Relaxed structures from a DFT study of Cu on Zn's site next to In on Zn's site in ZnO (P63mc)

They can include metastable forms, forms that only their symmetry keeps from distorting, and reference structures, such as a clean host or a free molecule. Many lattices were held, and may come from another functional. Learned potentials proposed many of the starting structures, and made any amorphous part.

A supercell with the defect (1 Cu, 1 In, 70 O and 68 Zn atoms, charge +1, net moment 1 μB), relaxed in HSE06:
140
Lattice="0 11.2078 -5.2115 8.0885 -8.4059 -5.2115 -8.0885 -8.4059 -5.2115" pbc="T T T"
O 0.007 -3.74 -13.667
O 0.004 -9.344 -13.597
Zn 0.001 -7.43 -13.102
Zn -1.62 -4.657 -13.045
Zn 1.63 -4.661 -13.041
Zn -3.247 -1.877 -13.047
Zn 0.013 -1.877 -13.041
Zn 3.251 -1.875 -13.028
O -1.698 -10.322 -11.112
O 1.698 -10.306 -11.087
O -3.226 -7.486 -11.054
O 3.231 -7.472 -11.054
O 0.002 -7.408 -11.082
O -1.617 -4.651 -11.066
O 1.621 -4.65 -11.063
O -3.227 -1.862 -11.072
O 0 -1.863 -11.071
O 3.232 -1.861 -11.055
O -4.845 0.939 -11.055
O -1.614 0.914 -11.07
O 4.849 0.947 -11.054
O 0.051 -13.043 -11.022
O 1.615 0.931 -11.036
In -0.019 -9.37 -10.482
Zn 0.015 -14.949 -10.428
Cu -1.637 -12.353 -10.447
Zn 1.698 -12.187 -10.41
Zn -1.657 -6.489 -10.426
Zn 1.655 -6.487 -10.421
Zn -3.238 -3.724 -10.434
Zn 0.001 -3.724 -10.43
Zn 3.24 -3.723 -10.426
Zn -4.838 -0.928 -10.442
Zn -1.613 -0.945 -10.415
Zn 1.612 -0.941 -10.418
Zn 4.844 -0.92 -10.438
Zn -6.459 1.875 -10.439
Zn -3.223 1.858 -10.422
Zn -0.009 1.856 -10.414
Zn 3.232 1.867 -10.408
Zn 6.463 1.888 -10.44
O -1.61 -12.185 -8.52
O -3.225 -9.359 -8.464
O 3.231 -9.34 -8.454
O -4.839 -6.554 -8.453
O -1.611 -6.55 -8.457
O 1.609 -6.548 -8.453
O -3.225 -3.739 -8.456
O -0.002 -3.74 -8.455
O -4.827 -0.929 -8.457
O 4.828 -0.93 -8.459
O -6.454 1.875 -8.455
O 6.459 1.877 -8.456
O -4.843 4.672 -8.454
O 4.844 4.665 -8.45
O 1.63 -12.136 -8.447
O -0.003 -9.357 -8.417
O 4.842 -6.538 -8.44
O -6.457 -3.756 -8.448
O 6.465 -3.765 -8.438
O 3.223 -3.738 -8.448
O -1.61 -0.934 -8.445
O 1.604 -0.934 -8.446
O -3.225 1.867 -8.446
O -0.005 1.866 -8.442
O 3.229 1.865 -8.435
O -1.617 4.675 -8.433
O 1.615 4.674 -8.429
Zn -6.424 -1.888 -7.897
Zn 6.426 -1.89 -7.893
Zn -4.859 -10.27 -7.82
Zn -1.655 -10.335 -7.816
Zn 1.657 -10.293 -7.776
Zn 4.86 -10.271 -7.819
Zn -3.227 -7.49 -7.823
Zn 3.23 -7.473 -7.812
Zn -0.003 -7.445 -7.78
Zn -4.829 -4.689 -7.833
Zn -1.613 -4.674 -7.819
Zn 1.608 -4.671 -7.813
Zn 4.827 -4.672 -7.816
Zn -3.216 -1.877 -7.822
Zn -0.002 -1.877 -7.811
Zn 3.214 -1.87 -7.826
Zn -4.84 0.937 -7.828
Zn -1.614 0.929 -7.807
Zn 1.609 0.931 -7.814
Zn 4.848 0.934 -7.824
Zn -3.231 3.733 -7.817
Zn -0.003 3.732 -7.815
Zn 3.23 3.732 -7.814
Zn -1.614 6.537 -7.797
Zn 1.609 6.537 -7.796
O -4.808 -4.691 -5.853
O -6.461 -7.465 -5.845
O -3.217 -7.489 -5.848
O -0.002 -7.485 -5.825
O 3.218 -7.481 -5.839
O 6.469 -7.444 -5.839
O -1.607 -4.686 -5.844
O 1.594 -4.684 -5.839
O 4.778 -4.668 -5.822
O -3.209 -1.88 -5.842
O -0.005 -1.879 -5.835
O 3.196 -1.872 -5.848
O -1.619 0.934 -5.828
O 1.613 0.936 -5.834
O -3.24 3.736 -5.838
O -0.001 3.734 -5.834
O 3.243 3.73 -5.836
O -1.615 6.539 -5.809
O 1.616 6.54 -5.81
O -0.001 9.342 -5.816
Zn -4.829 -6.558 -5.22
Zn 4.827 -6.552 -5.211
Zn -1.618 -6.543 -5.197
Zn 1.611 -6.541 -5.193
Zn -3.205 -3.745 -5.206
Zn -0.008 -3.741 -5.196
Zn 3.18 -3.724 -5.195
Zn 4.793 -0.951 -5.226
Zn -4.777 -0.919 -5.21
Zn -1.602 -0.932 -5.202
Zn 1.593 -0.927 -5.205
Zn -3.231 1.874 -5.208
Zn -0.001 1.87 -5.204
Zn 3.235 1.86 -5.22
Zn -1.619 4.658 -5.216
Zn 1.621 4.657 -5.223
Zn 0 7.476 -5.192
O -3.227 -3.733 -3.227
O -0.002 -3.733 -3.216
O 3.224 -3.735 -3.22
O -1.615 -0.926 -3.223
O 1.612 -0.933 -3.227
O 0.003 1.877 -3.22
Zn -0.001 -1.868 -2.591
Zn -1.619 0.944 -2.61
Zn 1.624 0.936 -2.613
Zn 0.012 3.74 -2.604
